First-principles data

According to one-shot HSE06 on r²SCAN+rVV10 orbitals and geometries, an unsupported 4-cation-layer (001) slab cleaved from ferroelectric o-ZrO2 (Pca21) (polar axis c, with 2 H2O taken up on each face per 27 Å² cell, faces named by its polarization as cut) (remark: not checked against measurements; the film left that phase as it relaxed, and what it became depends on the search) has a surface excess energy per unit area relative to the parent crystal and gaseous H2O at 0 K, averaged over both sides of -0.126 J/m^2 and an E_rel w.r.t. monoclinic P21/c bulk and H2O(g) at 0 K of 10.0 meV per cation.

At the RPBE level, CoSi2 (fluorite, C1), Σ11 (113)[1-10] symmetric tilt GB, Sn on Si site (one solute atom per 0.94 nm²) (remark: not checked against measurements; the fracture surfaces are metastable) shows a Rice-Wang embrittlement energy per solute atom, signed negative for embrittlers and positive for cohesion enhancers, solute not redistributed after cleavage of -0.65 eV.

According to vdW-DF2, MgCp2 adsorbed on bare Pt(111) (coverage 0.94 per nm², intact) (remark: the same calculation in r2SCAN+rVV10 missed its lab check; partly dissociated, with a bond stretched by over 18%) has an adsorbate binding energy E_b (more negative = stronger binding) of -1.59 eV.

According to rev-vdW-DF2, an ordered monolayer of the alcohol C4H10O (R-OH → RO* + H*, R = butyl, H* on a surface anion) on unmodified HfO2(-111) in the monoclinic phase (4.58 molecules per nm², 2 per cell) (remark: this kind of calculation missed its lab check; protons moved, so the layer isn't quite the equation's product) has a d_SAM (top uncoated-surface atom to top adsorbate atom, excl. H) of 4.6 angstrom.

According to r²SCAN, an interstitial N2 molecule in a-InGaZnO of composition In:Ga:Zn = 4:2:3 (charge 0, as an N2 molecule, with N bonded to no metal, and N bonded to no metal) (remark: a learned potential made the glass) has a N–N bond distance of 1.098 angstrom, a maximum harmonic wavenumber ν̃_max of the defect atoms, host held fixed of 2346 cm-1 and a Bader charge averaged over those N atoms of -0.05 e.

According to scalar-relativistic ωB97M-V, an isolated pair of neutral S and Sb atoms (lowest electronic state found, relative to the separate atoms) (remark: not checked against measurements) has an interatomic potential energy U(r) at r = 0.25 Å of 8599.1 eV, an interatomic potential energy U(r) at r = 0.3 Å of 5744.4 eV, an interatomic potential energy U(r) at r = 0.35 Å of 3941.1 eV, an interatomic potential energy U(r) at r = 0.4 Å of 2766.0 eV, an interatomic potential energy U(r) at r = 0.45 Å of 2003.7 eV and an interatomic potential energy U(r) at r = 0.5 Å of 1494.5 eV.

At the r²SCAN-D4//PBE0-D3(BJ) level, the gas-phase reaction SnI4 + H2S → SnI3(SH) + HI (remark: not checked against measurements) shows a heat of reaction at 298 K (ΔH, negative if exothermic) of 44.9 kJ mol⁻¹.

At the ωB97M-V//ωB97X-D3(BJ) level, the gas-phase dissociative ionization e⁻ + BCl2(StBu) → BCl(StBu) + Cl⁺ + 2 e⁻ (remark: not checked against measurements) shows a thermodynamic threshold (T = 0 K) of 18.00 eV.

At the rev-vdW-DF2 level, cyclo[CH2CH2CH2CH2CH2] adsorbed on N-terminated ε-TaN(10-11) (remark: this method missed its lab check) shows an adsorption energy ΔE_ads (exothermic negative) of -0.77 eV and a formation energy relative to CH4(g) and H2(g) of 2.68 eV.

According to r²SCAN+rVV10, the reaction SiH2Cl2(g) → SiH2Cl* + Cl* (dissociative adsorption) at two bonded surface atoms (bare Ge and bare Ge) on otherwise H-terminated Si(110) (1.25 nm² cell) has a ZPE(TS) − ZPE(adsorbed state) of -0.01 eV, a zero-point energy correction to the transition-state energy relative to the separated reactants of 0.00 eV, a zero-point vibrational energy (ZPVE) correction to the adsorption energy of the reactant before it reacts of 0.02 eV and a ZPE contribution to the overall reaction energy, from the separated reactants to the product of 0.03 eV.

According to r²SCAN on r²SCAN+rVV10 geometries, an unsupported 6-cation-layer slab model of the rutile (P42/mnm) TiO2 (101) surface (2×1 cell, with 2 × (O replaced by 2 F) on each face per 50 Å² cell) (remark: not checked against measurements; these methods wrongly put other TiO2 phases below rutile) has an energy relative to the bulk rutile (P42/mnm) phase and free HF and H2O at 0 K of -22.2 meV per cation.

According to HSE06 on r²SCAN+rVV10 geometries, t-Hf0.5Zr0.5O2:Cd (P42/nmc) with 6.25% Cd on the cation sublattice and 3.12% charge-compensating V_O on the O sublattice (stress-free, one quasi-random Hf15Zr15Cd2O62 cell) (remark: the same calculation in r2SCAN+rVV10 missed its lab check; the tetragonal cell is distorted, and is tetragonal only on average) has an energy above the polar orthorhombic phase (Pca2_1) of -5.7 meV per formula unit.

At the B2GP-PLYP-D3(BJ)//ωB97X-D3(BJ) level, the gas-phase ion-pair formation e⁻ + LaCl2(OiPr) → LaCl2⁺ + OiPr⁻ + e⁻ (remark: not checked against measurements) shows a thermodynamic threshold (T = 0 K) of 9.23 eV.

According to HSE06 on r²SCAN geometries, a Ga atom (neighbours O at 1.84, 1.86, 1.87 and 1.88 Å; nearest metal Zn at 2.97 Å; 4.47 Å from the defect) at an O vacancy (charge +1; the missing O was bonded to 1 Ga and 2 Zn; nearest metals Ga at 1.6 Å, Zn at 2.0 Å, Zn at 2.4 Å, Ga at 2.7 Å and Ga at 2.7 Å) in a-InGaZnO4 obtained at a quenching rate of 270 K ps⁻¹ (remark: not checked against measurements; a learned potential made the glass; this method's Ga and In couplings were 30 to 70% too small in two measured radicals; the isotropic part lacks core polarization; this form is never the stable one in HSE06) has an isotropic ⁶⁹Ga hyperfine interaction A_iso of 75.8 MHz, a smallest-magnitude principal value of the ⁶⁹Ga hyperfine tensor of 72.5 MHz, an intermediate-magnitude principal value of the ⁶⁹Ga hyperfine tensor of 73.1 MHz and a ⁶⁹Ga hyperfine tensor eigenvalue of greatest magnitude of 81.9 MHz.

According to r²SCAN + T-matrix, F at an interstitial site in cubic carbon in Fd-3m (neutral, 1 unpaired electron) (remark: not checked against measurements; leaves out scattering by the defect's spin or reorientation; rough, as an atom is too loosely held to be harmonic) has a phonon-scattering resonance frequency f_res of 2.9 THz.

At the HSE06 on r²SCAN geometries level, an O atom (bonded to 3 Ga at 1.86 to 1.89 Å) in Ga2O3 in the amorphous state (defect-free, quenched sample 3) (remark: such values missed their lab check; a learned potential made the glass) shows a nuclear quadrupole coupling constant C_Q of ¹⁷O of 5.62 MHz.

At the CCSD(T)//ωB97X-D3(BJ) level, the gas-phase dissociative electron attachment e⁻ + GeCl2(CO) → GeCl(CO)⁻ + Cl (remark: not checked against measurements) shows a thermodynamic threshold (T = 0 K) of 2.18 eV.

According to CCSD(T)//PBE0-D3(BJ), the gas-phase reaction Pt(MeCp)Me3 + H2O → PtMe3(OH) + MeCpH (remark: not checked against measurements; a structure keeps a stray imaginary mode) has a heat of reaction at 298 K (ΔH, negative if exothermic) of 166.8 kJ mol⁻¹.

At the r²SCAN+rVV10 on rescaled rev-vdW-DF2 geometries level, Si-terminated TaSi2(10-12) with one Si atom in the surface plane replaced by Pt (remark: the same calculation in rev-vdW-DF2 missed its lab check on pure metals) shows a Pt-for-Si substitution energy vs. solid platinum and silicon of 0.91 eV and a segregation energy relative to the equivalent site 4.2 Å below the surface (negative if this site is favored) of -0.12 eV.

According to B2GP-PLYP-D3(BJ)//ωB97X-D3(BJ), gaseous ZrClBr3 (name: tribromochlorozirconium) has an ionization energy without geometry relaxation of 10.73 eV.

At the r²SCAN+rVV10 level, Mg-W co-doped m-ZrO2 (P21/c), 3.12 cat% Mg and 3.12 cat% W (stress-free, one quasi-random Zr30MgWO64 cell) shows a ⟨ε^S⟩, static relative permittivity of 20.3, a lowest eigenvalue of the clamped static dielectric tensor of 16.4, an intermediate principal value of the clamped static dielectric tensor of 21.3 and a largest principal low-frequency dielectric constant, clamped (fixed strain) of 23.1.

At the PBEsol ΔSCF on r²SCAN+rVV10 geometries level, a Cl atom (in Cl4Mo; bonded to Mo, and to Ru of the surface; one of 2 alike) of reacted MoCl5 (split into Cl4Mo (on Al and Ru) and Cl (on Al and Ru)) on clean RuAl(110) (coverage 1.00 per nm²) (remark: not checked against measurements; other products may be lower) shows a Cl 2p3/2 core-electron binding energy shift (ΔCEBE) relative to Cl bound to H in an isolated HCl molecule once the adsorbate-free substrate's work function is added of -3.99 eV.

According to HSE06-D3(BJ)//r²SCAN+rVV10, the etch step (*Si)2(*SiF)SiF + ClF(g) → (*Si)(*SiF)SiF2 + *SiCl (ClF breaking the Si-Si back bond) on (2×1)-reconstructed Si(100) surface with each dimer atom capped by a single F (1.18 nm² cell) (remark: r2SCAN+rVV10 missed its lab check on barriers; a lower path may exist) has an E_act (adsorbed reactants → TS) of 0.70 eV, a TS energy relative to isolated reactants of 0.47 eV, a reverse activation energy of 4.25 eV and an overall activation barrier ΔE‡ (largest uphill difference between any state and a subsequent one) of 0.70 eV.

At the rev-vdW-DF2 level, chromium ad-atom on a single freestanding sheet of 2H-phase MoS2 (remark: not checked against measurements) shows a binding energy of the free neutral atom to the sheet (positive if bound) of 1.41 eV.